First-principles data

| compound | symmetry | case | theory | remark | result |
|---|---|---|---|---|---|
| Yb2OsB6 | Pbam | - | r2SCAN meta-GGA | - | Vzz(Os) 6.80 ×10²¹ V/m²; electric field gradient asymmetry η at the osmium nucleus 0.87; Os quadrupolar coupling constant CQ (absolute value) 142 MHz; highest Os NQR frequency 79.2 MHz |
| BaSrPdAu | Amm2 | 197Au Mössbauer spectrum | r2SCAN meta-GGA | - | gold quadrupole splitting Δ 2.31 mm/s; Vzz(Au) 21.5 ×10²¹ V/m²; electric field gradient asymmetry η at the gold nucleus 0.26 |
| Zn2Si2AsP3 | C2 | Zn-site Al (AlZn), under the most favorable growth conditions for the defect | r2SCAN with HSE06 band edges | further charges may be stable | formation energy E_f of the defect with charge -1 for a Fermi level at the top of the valence band 3.62 eV |
| orthorhombic TlF (100)/cubic C (110) interface | - | - | r2SCAN+rVV10 with HSE06 band edges | - | valence band discontinuity ΔEv (positive if higher in the film) 0.49 eV; conduction band discontinuity ΔEc (positive if higher in the film) -1.38 eV |
| C | Fd-3m | As-As pair (AsC–AsC) | HSE06 hybrid DFT | As_C–As_C(0) is lower with its parts further apart | (+1/0) donor level above the valence band 3.86 eV; (+1/0) donor level below the conduction band 1.45 eV |
| Mn6AlGe | Pm-3 | - | r2SCAN with spin–orbit coupling | - | magnetic anisotropy energy density -1.19 MJ/m³; magnetocrystalline energy -0.14 meV per magnetic atom |
| AgCrIrO6 | P-31c | 193Ir Mössbauer spectrum | r2SCAN meta-GGA | - | iridium quadrupole splitting Δ 0.62 mm/s; Vzz(Ir) 3.65 ×10²¹ V/m²; electric field gradient asymmetry η at the iridium nucleus 0.78 |
| Hf4FeCo | I422 | - | r2SCAN with spin–orbit coupling | - | Hf orbital magnetic moment (spin quantization axis along [110]) -0.007 Bohr magnetons; Fe orbital magnetic moment (spin quantization axis along [110]) 0.014 Bohr magnetons; Co orbital magnetic moment (spin quantization axis along [110]) 0.036 Bohr magnetons; Hf orbital magnetic moment (spin quantization axis along [1 −1 0]) -0.007 Bohr magnetons; Fe orbital magnetic moment (spin quantization axis along [1 −1 0]) 0.017 Bohr magnetons; Co orbital magnetic moment (spin quantization axis along [1 −1 0]) 0.039 Bohr magnetons |
| Mg4Sb2O9 | P-3c1 | Sb-site W (WSb), under the most favorable growth conditions for the defect | r2SCAN with HSE06 band edges | further charges may be stable | formation energy (EF = Eg/2) -0.53 eV |
| Zr2Fe3Al | R-3m | - | r2SCAN with spin–orbit coupling | - | magnetic anisotropy energy density 0.78 MJ/m³; magnetocrystalline energy 0.15 meV per magnetic atom |
| P-3m1 AgScSe2(10-10) on Pnma SnS(100) | - | - | r2SCAN+rVV10 with HSE06 band edges | this method missed its lab check | valence band discontinuity ΔEv (positive if higher in the film) -0.21 eV; conduction band discontinuity ΔEc (positive if higher in the film) 0.02 eV |
| CuGeO3 | R-3 | - | r2SCAN meta-GGA | - | AFM–PM transition temperature TN 99 K; mean-field ordering temperature 172 K; ΘCW -145 K; spin-wave bandwidth 103 meV; maximum spin wave speed c_max 35 km s⁻¹; lowest spin-wave speed c_min 26 km s⁻¹ |